Calculated properties

formula  system  functional  remark  core-level Zn 2p3/2 binding energy (from the vacuum level, calibrated to one measured line) [eV]
clean amorphous InGaZnO4  surface Zn atom (bonded to 3 O; 1.9 Å below the surface's top heavy atom; one of 2 alike)  HSE06 ΔSCF on r2SCAN+rVV10 geometries  its lab check passed, but had no case like this; one small patch, and a learned potential made the glass; its calibration, in a metal, may not carry over  1028.32